cubic InNbTi$_2$ [No. 225], Pb at the In position, 1 in 8 by r2SCAN -> substitution energy 0.28 eV
AlB2-type yttrium disilicide, (10$\bar{1}$1) face, 7.8 Å film by MS-PBEl (remark: doubtful: it includes the strain energy of another functional's geometry) -> surface energy 0.50 J/m²
tetragonal Ba$_2$MgSi$_4$Zn$_3$ [No. 115], In at the Zn position (4-fold site), 1 in 12 by HSE06 -> substitution energy -0.26 eV
Mg2Ta2Ir3 [R-3m], neutral Ta-on-Mg antisite, 28-atom cell by r2SCAN -> mean outward shift of the defect site's first shell of neighbours -0.020 Å, largest shift of a host atom 0.184 Å
monoclinic Br$_6$SnZr [No. 12], freestanding sheet, 2 layers by LDA -> ionization potential 6.52 eV
tetragonal GaRu$_3$Ti$_2$ [No. 123] by BEEF-vdW (remark: doubtful) -> density of states within about 0.4 eV of the Fermi level 0.430 states/eV per atom
tetragonal Cu$_2$ZnSnSe$_4$ (CZTSe) [No. 121], Ge at the Se position, 6.25% Ge by HSE06 -> calculated gap between filled and empty levels 0.000 eV
monoclinic Ge$_2$MoSi$_4$Ta$_2$ [No. 5] by LDA -> density of states within about 0.2 eV of the Fermi level 0.330 states/eV per atom
trigonal AlBN$_2$ [No. 156], neutral antisite N on the Al sublattice, 36-atom cell by LAK -> calculated widest gap near the Fermi level 2.600 eV, calculated gap between filled and empty levels 2.600 eV
Sc3Se2S [Immm], (100) surface, 3.7 Å film by r2SCAN+SOC -> surface energy 0.90 J/m²
monazite-type strontium selenate, Pb at the Sr position, 1 in 4 by HSE06 -> calculated widest gap near the Fermi level 5.999 eV, calculated gap between filled and empty levels 5.999 eV
tetragonal SnTa$_8$ [No. 139], (110) face, 20.8 Å film by r2SCAN -> density of states within about 0.2 eV of the Fermi level 0.986 states/eV per atom
monoclinic CrO$_5$P [No. 9], W at the Cr position, 1 in 4 by PBEsol -> net spin moment of the cell 4 μB, largest spin moment on one atom 1.381 μB
rhombohedral As$_4$Ga$_4$In$_3$P$_3$ [No. 160], Cd at the In position (next to 4 As), 1 in 9 by BLYP (remark: doubtful: it includes the strain energy of another functional's geometry) -> substitution energy 0.55 eV
monoclinic Ag$_5$Pt$_7$ [No. 12], (001) face, 13.7 Å film by HSE06 -> calculated band gap 0.00 eV
pyrite-type lead dioxide, Pt at the Pb position, 1 in 8 by HSE06 -> calculated gap between filled and empty levels 0.090 eV
tetragonal MnPt$_6$Y [No. 123], neutral vacant Mn site, 32-atom cell by PBEsol+DMFT -> largest lasting moment of a d shell in the paramagnet 4.006 μB, largest instantaneous moment of a d shell 4.101 μB
trigonal Ge$_4$Ir [No. 152], Ta at the Ge position (site 2 of 3), 1 in 24 by PBEsol -> density of states within about 0.4 eV of the Fermi level 0.254 states/eV per atom
tetragonal CaO$_2$Sr [No. 123], (110) face, 12.4 Å film by HSE06 -> ionization potential 4.47 eV
triclinic TeBr$_4$ (tellurium tetrabromide) [No. 2], neutral Li interstitial, 30-atom cell by DD-PBE0 -> calculated gap between filled and empty levels 1.518 eV, net spin moment of the cell 1 μB, largest spin moment on one atom 0.505 μB
cubic AlFe$_2$Si [No. 221], neutral vacant Si site (site 2 of 2), 32-atom cell by r2SCAN -> density of states within about 0.4 eV of the Fermi level 0.432 states/eV per atom, spin polarisation near the Fermi level -41.09 %, net spin moment of the cell 8.548 μB, largest spin moment on one atom 1.462 μB
tetragonal HfN$_2$Nb$_2$W [No. 99], neutral antisite W on the Hf sublattice, 24-atom cell by PBEsol -> density of states within about 0.4 eV of the Fermi level 0.578 states/eV per atom
cubic H$_2$Na$_6$SeTe [No. 225] by PBEsol+D3(BJ) -> formation energy -0.79 eV per atom
monoclinic CN$_5$Nb$_4$Ta$_2$ [No. 12], (100) face, 16.9 Å film by r2SCAN -> density of states within about 0.2 eV of the Fermi level 0.317 states/eV per atom
orthorhombic AgAu$_3$Bi$_2$In$_2$ [No. 47] by r2SCAN (remark: doubtful: it includes the strain energy of another functional's geometry) -> energy of mixing from Au3Ag3In2 and Au3Bi3In2 in the Pmmm structure 52.32 meV/atom
orthorhombic CaCuO$_2$ [No. 63], neutral vacant Ca site, 32-atom cell, from the pure elements by N12 (remark: doubtful: it includes the strain energy of another functional's geometry) -> formation energy 5.86 eV
monoclinic F$_8$HfSn$_2$ [No. 12], freestanding sheet, 1 layer by rVV10 -> formation energy -3.01 eV per atom
orthorhombic CuIr$_4$Pd$_3$ [No. 21] by PBEsol -> volume 13.9 Å³ per atom
orthorhombic Cu$_2$GeSSe$_2$ [No. 36], (100) face, 11.5 Å film by r2SCAN+rVV10 -> electron affinity 4.21 eV
tetragonal Nb$_2$Rh$_3$Zn [No. 123], (110) face, 8.1 Å film by r2SCAN -> calculated band gap 0.00 eV
monoclinic BrGe$_2$I$_5$Sr [No. 8] by PET-MAD-S 1.6 (machine-learned potential) (remark: doubtful: it includes the strain energy of another functional's geometry) -> energy of mixing from SrGe2Br6 and SrGe2I6 in the C2/m structure 14.80 meV/atom
hexagonal BaSbTl [No. 186], (11$\bar{2}$0) face, 9.7 Å film by PBEsol -> surface energy 0.47 J/m²